First-principles data

Al4NiRh2Ru (P4mm), (110) surface plane, 4.2 Å thick film by HSE -> calculated energy band gap 0.0 eV
C2GaGeHf4 (P-6m2), (11-20) surface plane, 8.2 Å thick film by HSE -> calculated energy band gap 0.0 eV
Mo2V3 (R-3m), (11-20) surface plane, 8.5 Å thick film by HISS -> calculated energy band gap 0.0 eV
Fe2Ni2PdPt (P4/mmm), (110) surface plane, 11.1 Å thick film by HISS -> calculated energy band gap 0.0 eV